Relaxed structures from a DFT study of interstitial H in amorphous In-Hf oxide (In:Hf = 5:1)

They can include metastable forms and reference structures, such as a clean host or a free molecule. Learned potentials proposed many of the starting structures, and made any amorphous part.

A periodic cell (HHf10In50O95, charge +1), relaxed in r2SCAN:
156
Lattice="12.5907 0 0 0 12.5907 0 0 0 12.5907" pbc="T T T"
O 9.679 11.58 0.013
O 7.238 3.796 0.057
In 8.326 7.8 0.07
In 2.318 9.634 0.139
O 9.405 5.978 0.273
In 6.893 1.538 0.539
O 6.342 7.076 0.476
In 11.151 10.185 0.561
In 10.406 0.815 0.721
O 1.992 7.676 0.847
O 6.481 12.123 0.778
O 2.125 2.048 0.874
Hf 0.977 0.367 1.049
O 4.929 2.267 0.952
O 1.069 5.113 1.234
In 3.061 5.934 1.274
In 8.043 10.908 1.282
In 5.809 4.185 1.564
Hf 0.138 7.076 1.609
In 4.865 11.084 1.635
O 12.589 11.265 1.713
O 11.991 1.529 1.965
O 9.796 3.636 2.096
In 12.121 3.765 2.079
O 11.594 8.697 2.108
O 3.135 9.985 2.073
O 8.5 7.649 2.24
O 6.386 9.722 2.343
O 9.15 0.792 2.409
O 3.743 4.213 2.404
In 6.227 7.551 2.546
O 9.661 10.527 2.545
In 3.352 2.03 2.591
O 6.948 2.416 2.599
In 9.272 5.672 2.614
O 11.429 5.901 2.744
O 4.42 0.124 2.919
O 6.825 5.493 2.906
O 4.146 6.883 2.877
O 1.743 0.48 3.226
O 1.173 7.371 3.383
In 12.476 10.152 3.492
Hf 8.771 2.515 3.599
In 3.015 8.528 3.637
In 9.678 8.691 3.577
O 0.62 3.199 3.794
O 7.299 11.997 3.913
In 12.395 1.119 4.033
In 6.026 1.059 4.111
In 9.433 12.025 4.081
In 3.96 4.971 4.261
O 4.327 2.671 4.425
O 8.863 4.413 4.411
In 3.117 11.749 4.384
O 1.69 10.059 4.479
In 6.612 10.146 4.504
O 10.289 1.597 4.643
O 6.333 7.905 4.627
O 11.664 11.725 4.634
O 4.469 10.045 4.671
In 12.258 6.906 4.759
O 9.213 6.876 4.909
O 11.354 8.885 4.918
In 7.216 5.9 5.061
O 8.611 9.688 5.07
O 7.573 2.031 5.252
O 11.743 4.982 5.415
O 2.298 4.983 5.452
O 4.757 0.22 5.654
Hf 0.706 3.772 5.742
O 5.256 5.507 5.699
O 3.163 7.872 5.71
O 12.574 1.797 6.052
In 9.816 5.03 6.249
O 9.512 11.941 6.193
In 4.053 2.11 6.409
In 5.146 8.407 6.356
O 0.631 7.392 6.522
In 1.911 9.495 6.519
O 2.452 11.798 6.472
In 9.123 8.241 6.582
In 11.242 10.776 6.676
In 10.537 1.298 6.752
O 6.381 10.549 6.782
O 7.664 4.809 6.944
O 2.12 2.607 7.014
In 2.549 6.36 7.104
O 7.189 7.678 7.138
In 7.68 2.644 7.259
O 10.057 3.284 7.448
O 10.468 6.711 7.407
Hf 4.652 11.681 7.423
In 1.262 0.629 7.455
O 5.525 2.93 7.622
O 3.773 9.775 7.621
Hf 8.009 11.575 7.605
O 0.667 4.923 7.664
In 5.521 5.059 7.704
O 0.273 9.961 7.659
O 9.531 9.882 7.879
O 11.802 12.572 7.852
O 8.786 0.883 7.958
O 4.604 7.144 7.977
O 6.353 0.187 8.065
O 3.802 0.89 8.163
Hf 12.33 6.74 8.259
O 3.433 4.883 8.477
O 1.65 7.564 8.85
In 1.764 3.599 8.894
In 6.93 7.585 9.135
O 0.157 2.325 9.283
In 3.596 8.531 9.346
O 7.35 2.538 9.386
In 10.864 3.475 9.404
Hf 5.32 1.532 9.456
O 1.405 12.439 9.511
O 11.463 8.086 9.603
O 4.678 11.564 9.602
O 6.158 5.717 9.678
In 0.389 9.569 9.749
O 8.189 11.256 9.689
O 11.869 5.316 9.888
Hf 12.045 0.325 10.049
O 5.746 9.055 9.967
O 10.444 1.508 10.068
In 9.724 9.657 10.069
In 8.499 0.905 10.187
O 11.412 10.988 10.165
O 8.624 7.672 10.302
O 2.356 9.908 10.422
O 5.026 3.373 10.45
O 9.307 4.5 10.502
In 4.078 5.385 10.493
In 7.142 4.167 10.611
Hf 2.979 11.953 10.62
O 3.717 1.191 10.838
O 2.175 4.178 10.91
In 6.335 11.07 10.893
O 6.528 0.628 10.956
In 10.442 6.63 10.979
O 3.787 7.352 11.089
In 0.408 4.889 11.758
H 0.058 8.367 11.993
In 5.35 8.451 11.971
O 10.078 8.801 12.019
O 0.271 9.345 12.021
O 12.265 0.492 12.077
In 3.549 2.846 12.081
O 8.857 1.759 12.246
O 12.174 6.781 12.23
O 7.29 9.668 12.226
O 4.45 10.338 12.213
O 2.222 11.821 12.504
O 11.574 3.631 12.569
In 9.457 3.853 12.564
O 4.316 4.918 12.57

A periodic cell (HHf10In50O95, charge +1), relaxed in HSE06:
156
Lattice="12.5907 0 0 0 12.5907 0 0 0 12.5907" pbc="T T T"
O 11.567 3.667 0
O 7.234 3.796 0.052
In 8.334 7.814 0.071
O 9.72 11.57 0.054
O 9.412 5.998 0.229
In 2.333 9.655 0.16
O 6.356 7.119 0.485
In 11.193 10.177 0.539
In 6.902 1.531 0.555
In 10.403 0.816 0.734
O 2.157 2.033 0.878
O 4.943 2.273 0.945
O 2.02 7.69 0.854
O 6.51 12.133 0.856
Hf 0.974 0.376 1.044
O 1.079 5.119 1.232
In 3.065 5.929 1.289
In 8.066 10.895 1.265
In 5.814 4.181 1.559
Hf 0.158 7.083 1.607
In 4.897 11.065 1.651
O 0.003 11.277 1.708
O 11.994 1.535 1.96
O 9.777 3.653 2.087
In 12.111 3.786 2.081
O 11.636 8.721 2.077
O 3.148 10.006 2.093
O 8.526 7.632 2.244
O 9.163 0.8 2.427
O 3.77 4.212 2.413
O 6.409 9.712 2.365
In 3.384 2.011 2.581
O 6.941 2.405 2.606
In 9.285 5.673 2.615
In 6.228 7.547 2.557
O 9.631 10.517 2.582
O 11.426 5.916 2.729
O 4.431 0.113 2.929
O 6.825 5.493 2.893
O 4.146 6.892 2.872
O 1.745 0.492 3.227
O 1.185 7.351 3.381
In 12.465 10.164 3.484
Hf 8.765 2.521 3.6
In 3.013 8.526 3.631
In 9.653 8.69 3.603
O 0.561 3.218 3.805
In 12.389 1.128 4.025
O 7.307 12.003 3.995
In 6.029 1.048 4.127
In 9.433 12.033 4.085
In 3.942 4.935 4.276
O 4.285 2.653 4.439
O 8.874 4.422 4.403
In 3.116 11.74 4.367
O 1.682 10.057 4.464
In 6.615 10.141 4.518
O 6.321 7.89 4.639
O 11.666 11.729 4.628
O 10.279 1.599 4.653
O 4.473 10.047 4.68
In 12.277 6.917 4.754
O 9.174 6.872 4.941
O 11.355 8.864 4.868
In 7.207 5.875 5.044
O 8.594 9.661 5.1
O 7.555 2.061 5.245
O 11.743 5.013 5.426
O 2.294 4.972 5.474
O 4.757 0.225 5.66
O 5.26 5.473 5.683
O 3.142 7.883 5.705
Hf 0.686 3.777 5.755
O 12.573 1.796 6.041
In 9.811 5.043 6.248
O 9.53 11.935 6.191
In 4.037 2.094 6.422
In 5.13 8.388 6.351
O 2.45 11.802 6.448
O 0.616 7.384 6.528
In 1.926 9.517 6.502
In 9.085 8.229 6.605
In 10.53 1.314 6.748
In 11.246 10.794 6.684
O 6.393 10.561 6.782
O 7.655 4.804 6.932
O 2.106 2.585 7.038
In 2.531 6.369 7.109
O 7.16 7.701 7.181
In 7.658 2.654 7.251
In 1.251 0.611 7.426
O 10.07 3.299 7.443
O 10.448 6.715 7.416
Hf 4.671 11.674 7.414
O 5.508 2.93 7.616
O 3.781 9.769 7.613
O 0.288 9.982 7.632
Hf 8.02 11.578 7.593
O 0.653 4.918 7.677
In 5.494 5.055 7.692
O 11.8 0.004 7.844
O 8.768 0.902 7.921
O 4.559 7.123 7.946
O 9.549 9.879 7.868
O 6.357 0.168 8.083
O 3.818 0.869 8.167
Hf 12.313 6.736 8.255
O 3.413 4.875 8.486
O 1.64 7.568 8.842
In 1.742 3.598 8.9
In 6.947 7.557 9.165
O 0.122 2.361 9.323
In 3.589 8.518 9.332
O 7.324 2.518 9.38
In 10.835 3.481 9.407
Hf 5.323 1.512 9.463
O 1.402 12.481 9.49
O 11.477 8.105 9.597
O 4.681 11.552 9.611
O 6.155 5.694 9.657
In 0.405 9.575 9.724
O 8.211 11.255 9.674
O 11.829 5.33 9.901
Hf 12.042 0.35 10.047
O 10.417 1.496 10.047
O 5.755 9.03 9.969
In 9.754 9.661 10.047
In 8.485 0.91 10.177
O 11.438 10.992 10.151
O 8.645 7.682 10.299
O 2.365 9.918 10.388
O 5.021 3.364 10.457
O 9.272 4.441 10.504
In 4.067 5.365 10.49
In 7.126 4.144 10.607
Hf 2.966 11.959 10.596
O 3.728 1.183 10.844
In 6.351 11.04 10.844
O 2.161 4.168 10.912
O 6.54 0.591 10.967
In 10.472 6.673 11.001
O 3.813 7.335 11.052
In 0.404 4.889 11.758
H 0.109 8.376 11.981
In 5.34 8.442 11.961
O 10.082 8.817 12.006
O 0.307 9.351 12.004
O 12.259 0.515 12.074
In 3.558 2.838 12.08
O 12.214 6.792 12.221
O 7.293 9.686 12.22
O 4.449 10.303 12.248
O 8.857 1.754 12.261
O 2.203 11.819 12.475
In 9.448 3.863 12.558
O 4.299 4.918 12.571

A periodic cell (Hf10In50O95), relaxed in r2SCAN:
155
Lattice="12.5907 0 0 0 12.5907 0 0 0 12.5907" pbc="T T T"
O 9.684 11.599 0.023
O 7.247 3.786 0.071
In 8.308 7.775 0.098
In 2.277 9.695 0.21
O 9.338 5.933 0.303
In 6.905 1.535 0.538
O 6.308 7.073 0.51
In 11.181 10.207 0.507
In 10.426 0.825 0.732
O 2.098 7.653 0.727
O 6.483 12.13 0.803
O 2.101 2.074 0.887
O 4.925 2.244 0.957
Hf 0.971 0.371 1.078
O 1.047 5.214 1.151
In 3.038 5.91 1.295
Hf 0.142 7.333 1.26
In 8.037 10.892 1.254
In 5.766 4.154 1.543
In 4.854 11.113 1.658
O 12.587 11.291 1.774
O 12.002 1.541 1.972
In 12.207 3.816 2.033
O 9.897 3.641 2.1
O 11.416 8.717 2.095
O 3.106 10.062 2.13
O 8.42 7.553 2.302
O 9.156 0.815 2.41
O 3.662 4.193 2.409
O 6.356 9.723 2.355
In 3.322 2.053 2.626
O 6.978 2.429 2.576
In 9.481 5.711 2.576
In 6.142 7.54 2.573
O 9.567 10.548 2.58
O 11.561 6.013 2.656
O 4.423 0.152 2.946
O 4.043 6.949 2.894
O 6.325 5.431 3.112
O 1.055 7.744 3.226
O 1.763 0.513 3.256
In 12.499 10.067 3.492
Hf 8.791 2.534 3.576
In 9.645 8.701 3.57
O 0.671 3.192 3.743
In 2.984 8.6 3.687
In 12.391 1.102 4.033
O 7.301 12.031 3.996
In 6.036 1.093 4.116
In 9.44 12.033 4.094
In 4.149 5.015 4.205
O 8.822 4.491 4.29
O 4.418 2.696 4.424
In 3.113 11.78 4.428
In 6.61 10.159 4.508
O 10.29 1.599 4.647
In 12.302 6.928 4.61
O 6.318 7.932 4.637
O 1.679 10.136 4.579
O 11.671 11.701 4.622
O 4.471 10.078 4.71
O 9.224 6.884 4.929
O 11.324 8.888 4.946
In 7.215 5.94 5.07
O 8.59 9.677 5.096
O 7.603 2.083 5.236
O 2.365 5.001 5.333
O 11.766 4.988 5.326
O 4.758 0.239 5.672
Hf 0.764 3.801 5.665
O 5.236 5.626 5.793
O 3.154 7.924 5.757
O 12.586 1.822 6.041
In 9.842 5.033 6.184
O 9.545 11.91 6.211
In 4.093 2.141 6.408
O 0.633 7.349 6.438
In 5.151 8.424 6.381
O 2.453 11.841 6.541
In 9.146 8.232 6.594
In 1.872 9.528 6.608
In 10.565 1.262 6.746
In 11.284 10.718 6.681
O 6.365 10.54 6.816
O 7.704 4.801 6.902
O 2.156 2.645 6.953
In 2.572 6.335 7.033
O 7.21 7.674 7.145
In 7.722 2.645 7.259
O 10.062 3.27 7.402
O 10.467 6.676 7.405
Hf 4.641 11.697 7.439
In 1.263 0.698 7.492
O 5.573 2.937 7.629
O 0.721 4.939 7.578
Hf 8.019 11.556 7.603
In 5.56 5.058 7.726
O 3.751 9.802 7.664
O 0.213 9.823 7.784
O 9.522 9.867 7.904
O 11.824 12.526 7.855
O 8.803 0.869 7.953
O 4.66 7.194 8.038
O 6.366 0.185 8.073
O 3.82 0.939 8.176
Hf 12.348 6.737 8.191
O 3.456 4.899 8.45
In 1.772 3.62 8.844
O 1.639 7.535 8.847
In 6.86 7.602 9.131
O 0.201 2.273 9.18
In 10.893 3.423 9.35
O 7.391 2.534 9.397
In 3.563 8.529 9.36
Hf 5.34 1.525 9.467
O 1.427 12.449 9.542
O 11.403 8 9.607
O 4.676 11.582 9.609
O 6.184 5.693 9.686
O 8.197 11.251 9.694
O 11.905 5.241 9.778
O 5.732 9.09 10.001
In 0.349 9.358 10.028
Hf 12.064 0.237 10.054
O 10.487 1.47 10.051
In 9.701 9.61 10.075
In 8.527 0.887 10.188
O 8.564 7.628 10.309
O 11.444 10.906 10.263
O 5.044 3.36 10.453
O 9.345 4.486 10.497
In 4.089 5.358 10.49
O 2.324 9.889 10.489
In 7.161 4.153 10.628
Hf 2.983 11.938 10.649
O 3.748 1.17 10.859
O 2.185 4.137 10.869
In 10.359 6.527 10.875
In 6.333 11.062 10.894
O 6.555 0.617 10.966
O 3.831 7.32 11.05
In 0.395 4.813 11.697
In 5.314 8.457 11.999
O 10.017 8.81 12.027
O 12.278 0.462 12.08
In 3.537 2.822 12.088
O 8.876 1.759 12.237
O 11.988 6.562 12.168
O 7.266 9.653 12.239
O 4.438 10.353 12.24
O 0.283 9.213 12.315
O 11.598 3.531 12.536
O 2.256 11.876 12.54
In 9.488 3.829 12.574
O 4.298 4.89 12.571

A periodic cell (Hf10In50O95), relaxed in HSE06:
155
Lattice="12.5907 0 0 0 12.5907 0 0 0 12.5907" pbc="T T T"
O 7.234 3.775 0.047
In 8.323 7.816 0.074
O 9.75 11.583 0.075
In 2.296 9.698 0.196
O 9.324 5.962 0.261
O 6.331 7.141 0.489
In 11.263 10.198 0.463
In 6.916 1.531 0.561
In 10.425 0.829 0.756
O 2.094 7.662 0.762
O 2.154 2.067 0.894
O 6.531 12.142 0.887
O 4.949 2.261 0.952
Hf 0.976 0.399 1.057
O 1.063 5.17 1.187
In 8.089 10.888 1.247
In 3.045 5.908 1.307
Hf 0.164 7.257 1.359
In 5.807 4.177 1.552
In 4.9 11.078 1.657
O 0 11.339 1.76
O 12.005 1.564 1.972
O 9.813 3.667 2.095
In 12.136 3.858 2.072
O 11.565 8.769 2.086
O 3.152 10.016 2.115
O 8.502 7.646 2.256
O 9.161 0.824 2.432
O 3.756 4.198 2.418
O 6.402 9.725 2.375
In 3.385 2.013 2.598
O 6.951 2.419 2.604
In 9.348 5.712 2.574
In 6.208 7.555 2.561
O 9.58 10.556 2.632
O 11.471 6.007 2.662
O 4.44 0.114 2.945
O 6.745 5.494 2.907
O 4.122 6.887 2.898
O 1.771 0.523 3.256
O 1.162 7.456 3.255
In 12.46 10.17 3.492
Hf 8.771 2.54 3.595
In 2.986 8.536 3.646
In 9.662 8.711 3.598
O 0.576 3.233 3.788
In 12.393 1.134 4.025
In 6.03 1.07 4.141
O 7.311 12.033 4.089
In 9.437 12.057 4.11
In 3.98 4.966 4.259
O 4.329 2.66 4.442
O 8.878 4.455 4.364
In 3.115 11.744 4.394
O 1.674 10.078 4.504
In 6.621 10.146 4.519
In 12.307 6.922 4.635
O 6.312 7.896 4.64
O 10.27 1.597 4.663
O 4.48 10.054 4.705
O 11.682 11.746 4.651
O 9.176 6.882 4.937
O 11.359 8.875 4.882
In 7.217 5.884 5.026
O 8.584 9.651 5.12
O 7.561 2.099 5.243
O 2.311 4.981 5.436
O 11.751 5.025 5.38
O 4.744 0.23 5.672
Hf 0.697 3.791 5.729
O 5.273 5.484 5.69
O 3.125 7.898 5.718
O 12.569 1.814 6.044
In 9.826 5.049 6.216
O 9.563 11.903 6.22
In 5.119 8.406 6.348
In 4.056 2.111 6.426
O 0.602 7.356 6.472
O 2.436 11.808 6.485
In 9.082 8.218 6.607
In 1.878 9.519 6.552
In 11.276 10.749 6.725
In 10.544 1.286 6.752
O 6.381 10.551 6.807
O 7.672 4.811 6.918
O 2.12 2.598 7.009
In 2.529 6.36 7.088
O 7.154 7.698 7.18
In 7.686 2.665 7.254
O 10.063 3.289 7.418
O 10.43 6.698 7.421
Hf 4.661 11.677 7.425
In 1.254 0.641 7.451
O 5.535 2.934 7.623
O 0.673 4.92 7.631
O 3.763 9.774 7.624
Hf 8.021 11.564 7.593
In 5.511 5.061 7.687
O 0.254 9.885 7.744
O 8.771 0.894 7.916
O 4.571 7.133 7.946
O 9.529 9.858 7.893
O 11.818 12.569 7.854
O 6.36 0.168 8.085
O 3.826 0.891 8.172
Hf 12.313 6.737 8.216
O 3.424 4.87 8.47
O 1.636 7.524 8.837
In 1.741 3.605 8.874
In 6.907 7.566 9.16
O 0.14 2.331 9.27
In 3.565 8.513 9.324
O 7.356 2.522 9.389
In 10.85 3.451 9.374
Hf 5.335 1.508 9.466
O 1.416 12.498 9.517
O 11.431 8.038 9.607
O 4.679 11.562 9.61
O 6.163 5.683 9.651
O 8.213 11.257 9.676
O 11.851 5.274 9.826
O 10.438 1.478 10.035
O 5.745 9.049 9.974
In 0.371 9.424 9.984
Hf 12.052 0.301 10.053
In 9.738 9.627 10.055
In 8.499 0.897 10.18
O 11.44 10.952 10.207
O 8.602 7.646 10.309
O 2.367 9.912 10.409
O 5.037 3.359 10.458
O 9.304 4.467 10.505
In 4.07 5.343 10.485
In 7.139 4.147 10.61
Hf 2.97 11.95 10.617
O 3.752 1.175 10.849
In 6.349 11.04 10.841
O 2.165 4.134 10.891
In 10.399 6.573 10.935
O 6.553 0.588 10.972
O 3.841 7.313 11.009
In 0.386 4.809 11.73
In 5.305 8.455 11.965
O 10.043 8.831 12.01
O 12.276 0.51 12.074
In 3.563 2.824 12.085
O 12.044 6.588 12.204
O 0.345 9.328 12.182
O 7.28 9.697 12.221
O 8.873 1.747 12.258
O 4.447 10.329 12.254
O 2.247 11.88 12.507
O 11.565 3.582 12.582
In 9.458 3.844 12.569
O 4.292 4.903 12.573

A periodic cell (HHf10In50O95, charge +1), relaxed in r2SCAN:
156
Lattice="12.5907 0 0 0 12.5907 0 0 0 12.5907" pbc="T T T"
O 7.254 3.795 0.039
In 8.303 7.785 0.114
In 2.275 9.747 0.23
O 9.362 5.971 0.32
In 6.904 1.56 0.501
O 6.3 7.084 0.545
In 11.221 10.226 0.479
In 10.49 0.864 0.657
O 2.114 7.73 0.827
O 2.119 2.124 0.881
O 4.933 2.277 0.958
O 6.551 12.204 1.02
Hf 1.01 0.413 1.066
O 1.121 5.229 1.087
In 3.084 5.97 1.204
In 8.091 10.904 1.198
Hf 0.157 7.324 1.314
In 5.744 4.201 1.457
In 4.889 11.111 1.654
O 0.024 11.325 1.73
O 12.029 1.598 1.944
In 12.277 3.856 1.991
O 9.911 3.677 2.086
O 11.462 8.76 2.135
O 3.125 10.101 2.151
O 8.426 7.595 2.328
O 9.244 0.818 2.367
O 3.654 4.263 2.382
O 6.383 9.725 2.421
In 3.343 2.109 2.624
O 7.025 2.458 2.583
O 11.631 5.943 2.566
In 6.24 7.502 2.631
O 9.567 10.608 2.594
In 9.543 5.792 2.653
O 4.442 0.165 2.939
O 4.087 7.006 2.882
O 6.386 5.373 3.034
O 1.799 0.557 3.223
O 1.022 7.662 3.307
Hf 8.902 2.51 3.431
In 12.498 10.207 3.503
In 9.712 8.784 3.559
O 0.721 3.228 3.734
In 2.918 8.609 3.665
In 12.44 1.195 4.005
In 6.034 1.107 4.066
In 9.536 12.096 4.095
In 3.909 5.215 4.154
O 8.901 4.501 4.28
O 7.403 12.152 4.258
O 4.487 2.753 4.391
In 3.127 11.817 4.407
In 6.603 10.268 4.514
O 11.699 11.886 4.538
O 1.693 10.181 4.557
O 10.211 1.64 4.705
O 9.914 6.963 4.707
In 12.14 6.954 4.656
O 6.177 7.957 4.722
O 4.484 10.123 4.763
In 6.871 4.423 4.86
O 11.373 9.212 5.054
O 8.474 9.494 5.084
O 7.453 2.376 5.192
H 6.886 7.548 5.243
O 11.724 4.928 5.358
O 2.27 5.098 5.362
O 4.762 0.295 5.66
Hf 0.73 3.82 5.68
O 5.218 5.354 5.687
O 3.115 7.954 5.751
O 12.574 1.849 6.04
In 9.794 5.003 6.19
O 9.578 11.829 6.202
In 4.13 2.215 6.396
O 0.527 7.376 6.463
In 5.059 8.598 6.46
O 2.465 11.869 6.521
In 9.18 8.151 6.553
In 1.843 9.575 6.591
In 11.293 10.663 6.72
In 10.597 1.244 6.763
O 6.332 10.524 6.842
O 2.174 2.662 6.925
O 7.688 4.694 6.873
In 2.512 6.383 7.069
O 7.226 7.662 7.121
In 7.744 2.568 7.356
O 10.041 3.241 7.434
O 10.393 6.618 7.44
Hf 4.62 11.752 7.42
In 1.277 0.72 7.473
O 0.706 4.944 7.601
Hf 8.033 11.516 7.574
O 5.6 2.969 7.661
In 5.572 5.134 7.686
O 3.702 9.844 7.704
O 11.854 12.508 7.84
O 8.826 0.819 7.934
O 9.5 9.808 7.894
O 0.265 9.859 7.854
O 6.383 0.203 8.041
O 4.632 7.203 7.98
O 3.836 0.979 8.167
Hf 12.307 6.723 8.209
O 3.462 4.911 8.423
In 1.787 3.615 8.826
O 1.63 7.498 8.861
In 6.922 7.616 9.111
O 0.205 2.268 9.156
In 10.889 3.417 9.368
In 3.543 8.514 9.376
Hf 5.356 1.511 9.477
O 7.412 2.469 9.461
O 1.454 12.458 9.527
O 11.393 8.01 9.61
O 4.69 11.608 9.583
O 6.196 5.715 9.654
O 8.205 11.23 9.67
O 11.885 5.244 9.795
Hf 12.088 0.234 10.03
O 10.492 1.448 10.043
O 5.721 9.049 9.992
In 0.363 9.364 10.035
In 9.723 9.596 10.065
In 8.55 0.824 10.231
O 8.57 7.636 10.347
O 11.445 10.914 10.258
O 5.066 3.357 10.449
In 4.098 5.352 10.441
O 9.336 4.502 10.493
O 2.351 9.893 10.505
In 7.17 4.161 10.594
Hf 2.997 11.942 10.639
O 2.199 4.137 10.842
In 6.332 11.01 10.819
O 3.773 1.169 10.861
In 10.374 6.539 10.918
O 6.563 0.553 11.013
O 3.814 7.302 11.07
In 0.411 4.843 11.67
In 5.303 8.446 12.01
O 12.325 0.488 12.054
In 3.538 2.83 12.066
O 10.005 8.844 12.055
O 8.893 1.783 12.238
O 12.035 6.608 12.17
O 7.244 9.674 12.248
O 4.472 10.367 12.242
O 0.306 9.247 12.284
O 11.602 3.563 12.51
O 4.32 4.904 12.521
O 2.295 11.911 12.539
In 9.488 3.873 12.574
O 9.722 11.627 12.581

A periodic cell (HHf10In50O95, charge +1), relaxed in HSE06:
156
Lattice="12.5907 0 0 0 12.5907 0 0 0 12.5907" pbc="T T T"
O 7.245 3.793 0.026
O 9.77 11.618 0.036
In 8.313 7.801 0.123
In 2.3 9.741 0.228
O 9.361 5.989 0.291
In 6.91 1.546 0.512
In 11.267 10.215 0.454
O 6.314 7.125 0.557
In 10.492 0.867 0.668
O 2.121 7.726 0.849
O 2.158 2.103 0.873
O 4.949 2.281 0.943
Hf 1.013 0.419 1.043
O 6.572 12.194 1.046
O 1.121 5.22 1.092
In 3.076 5.955 1.229
In 8.118 10.907 1.187
Hf 0.163 7.31 1.339
In 5.747 4.197 1.45
In 4.921 11.073 1.664
O 0.036 11.338 1.71
O 12.042 1.611 1.926
In 12.254 3.875 1.994
O 9.876 3.704 2.087
O 11.498 8.79 2.139
O 3.146 10.08 2.155
O 8.444 7.593 2.333
O 9.266 0.841 2.384
O 3.673 4.248 2.389
O 6.391 9.706 2.45
In 3.378 2.077 2.602
O 7.019 2.434 2.58
O 11.614 5.94 2.552
In 6.245 7.495 2.645
O 9.527 10.612 2.638
In 9.542 5.803 2.667
O 4.462 0.136 2.936
O 4.084 6.98 2.909
O 6.422 5.366 3.011
O 1.813 0.57 3.214
O 1.029 7.578 3.32
Hf 8.887 2.526 3.439
In 12.478 10.27 3.5
In 2.883 8.582 3.647
In 9.72 8.795 3.573
O 0.663 3.255 3.747
In 12.454 1.224 3.986
In 6.033 1.101 4.077
In 9.534 12.123 4.102
In 3.884 5.179 4.165
O 8.912 4.52 4.3
O 7.406 12.16 4.301
O 4.44 2.709 4.393
In 3.138 11.806 4.386
O 1.688 10.181 4.519
In 6.618 10.27 4.524
O 11.687 11.945 4.493
O 10.182 1.661 4.724
O 9.947 6.988 4.7
In 12.136 6.959 4.671
O 6.166 7.944 4.738
O 4.503 10.141 4.796
In 6.888 4.455 4.862
O 11.387 9.26 5.044
O 8.461 9.452 5.096
O 7.425 2.406 5.18
H 6.879 7.572 5.274
O 11.721 4.94 5.381
O 2.274 5.085 5.398
O 4.768 0.293 5.664
Hf 0.715 3.823 5.704
O 5.211 5.313 5.674
O 3.069 7.985 5.744
O 12.575 1.848 6.031
In 9.8 4.989 6.213
O 9.598 11.81 6.203
In 4.115 2.192 6.401
In 5.026 8.604 6.438
O 0.494 7.352 6.477
O 2.458 11.872 6.487
In 9.164 8.139 6.567
In 1.863 9.632 6.568
In 11.283 10.648 6.742
In 10.594 1.253 6.758
O 6.356 10.522 6.848
O 7.684 4.687 6.874
O 2.165 2.637 6.958
In 2.49 6.404 7.075
O 7.224 7.652 7.136
In 7.724 2.579 7.343
In 1.264 0.701 7.447
O 10.051 3.244 7.446
O 10.373 6.615 7.442
Hf 4.649 11.745 7.411
O 0.694 4.932 7.62
Hf 8.044 11.519 7.571
O 5.581 2.962 7.651
In 5.53 5.123 7.678
O 3.711 9.85 7.701
O 0.29 9.883 7.83
O 11.85 12.522 7.827
O 8.805 0.84 7.885
O 4.588 7.193 7.928
O 9.509 9.797 7.896
O 6.388 0.183 8.06
O 3.853 0.948 8.165
Hf 12.293 6.714 8.22
O 3.443 4.913 8.438
In 1.769 3.612 8.838
O 1.623 7.495 8.856
In 6.949 7.591 9.117
O 0.174 2.294 9.19
O 7.394 2.463 9.45
In 10.869 3.418 9.383
In 3.544 8.503 9.356
Hf 5.356 1.497 9.479
O 1.448 12.486 9.5
O 6.19 5.701 9.628
O 11.406 8.021 9.611
O 4.701 11.599 9.598
O 8.228 11.241 9.667
O 11.855 5.248 9.813
Hf 12.082 0.256 10.02
O 10.464 1.437 10.023
O 5.747 9.025 9.983
In 0.38 9.376 10.015
In 9.747 9.595 10.059
In 8.533 0.837 10.221
O 11.46 10.918 10.237
O 8.59 7.644 10.345
In 4.086 5.339 10.445
O 5.06 3.356 10.452
O 9.316 4.48 10.503
O 2.368 9.898 10.468
In 7.159 4.151 10.584
Hf 2.986 11.945 10.611
In 6.35 10.995 10.794
O 3.773 1.167 10.854
O 2.183 4.134 10.85
In 10.383 6.551 10.939
O 6.573 0.537 11.017
O 3.838 7.295 11.035
In 0.402 4.848 11.68
O 12.32 0.513 12.04
In 5.311 8.433 11.988
In 3.549 2.825 12.057
O 10.007 8.861 12.053
O 12.054 6.622 12.174
O 0.345 9.27 12.247
O 7.256 9.694 12.245
O 8.892 1.777 12.251
O 4.47 10.32 12.272
O 11.583 3.599 12.529
O 4.307 4.911 12.53
O 2.28 11.897 12.505
In 9.469 3.884 12.578
